Crystal & Space group & Case & Theory & Remark & Substitution energy [eV] \\
\hline
Sn5Ge7 & P3 & Mn substituting for Sn (next to 1 Ge and 3 Sn), 1 in 15 & MACE-MPA-0 (machine-learned potential) & - & 1.6 \\
ordered LiInS$_{0.5}$Te$_{1.5}$ & C2, #5 & Bi at the Te position (site 1 of 2), 1 out of 12 & r2SCAN+D3(BJ)-ATM & doubtful: it includes the strain energy of another functional's geometry & 1.7 \\
MgSc2Au & P4/mmm & Ag substituting for Mg, 1 in 8 & r2SCAN & - & -0.4 \\
CaCo2Si2N & I4/mmm & P substituting for N, 1 in 5 & PBEsol & - & 2.5 \\
WP2 & Cmc21 & Li substituting for W, 1 in 12 & r2SCAN & - & 1.5 \\
RuIrCu2Al8 & C222 & Zn substituting for Al (next to 11 Al, 2 Cu, 1 Ir and 1 Ru), 1 in 24 & r2SCAN & - & 0.6 \\
FPb$_{3}$Sr$_{5}$ & Fmmm, #69 & As at the Pb position (9-fold site), 1 out of 12 & PBEsol & - & -1.2 \\
AlAs$_{3}$Ga$_{5}$N$_{3}$ & P3m1, #156 & Zn at the Ga position (site 5 of 5), 1 out of 15 & SOGGA11 & doubtful: the cell isn't fully relaxed & -0.1 \\
AgPd$_{5}$Y$_{2}$ & I4/mmm, #139 & Mg at the Ag position, 1 out of 4 & HSE06 & doubtful: it includes the strain energy of another functional's geometry & -0.1 \\
Ga$_{2}$SiTe & I$\bar{4}$2d, #122 & As at the Si position, 1 out of 8 & PBEsol & - & -0.1 \\
MgSc4Ag2Zn & R-3m & Pb substituting for Mg, 1 in 4 & r2SCAN & - & -1.1 \\
AsCaPSrZn & Cmc2$_{1}$, #36 & Cd at the Zn position, 1 out of 6 & r2SCAN & - & 0.2 \\
ordered Hf$_{0.5}$Ti$_{0.5}$As$_{0.5}$P$_{0.5}$ & P$\bar{6}$m2, #187 & Sc at the Hf position, 1 out of 8 & PBEsol & - & -0.4 \\
GeO$_{4}$Ti & Pmmm, #47 & Hf at the Ti position (site 1 of 2), 1 out of 8 & HSE06 & - & -0.5 \\
BaAg3In4 & P4/mmm & Rb substituting for Ba, 1 in 4 & HSE06 & - & 1.6 \\
CuFeTa$_{4}$ & P4/mcc, #124 & Al at the Fe position, 1 out of 4 & PBEsol & - & 0.2 \\